PdNiIn4 in P4/mmm, No. 123 / HSE12s+SOC / calculated band gap: 0.00 eV
Ta2W7 in P-3m1, No. 164, in the V2W7 lattice / BLYP / calculated band gap: 0.00 eV